{"formula": "orthorhombic Al2MgSe4", "sg": "Ima2", "case": "C2 ordered phase", "xc": "PBEsol", "V/N [Å³/atom]": 24.6}